First-principles data

Calculations on α-Ga2O3 (R-3c) with Zr at 6.25% of the Ga positions and a dopant density of 2.6 × 10²¹ /cm³ (periodic array of neutral dopants, at the undoped r2SCAN lattice, no spin-orbit coupling) with TASK on r2SCAN geometries (remark: not checked against measurements; dopant states pin the Fermi level, so the carrier count is an estimate) yield a mean energy of the lowest Zr d resonance in the conduction band relative to the VBM of 6.42 eV, a bottom of the first Zr d level in the conduction band relative to the valence band top of 6.31 eV, an upper band edge of the lowest Zr d-like conduction-band state above the valence band maximum of 6.46 eV, an occupation of the lowest Zr d level in the conduction band of 6 % and a localization on Zr of the lowest Zr d level in the CB of 65 %.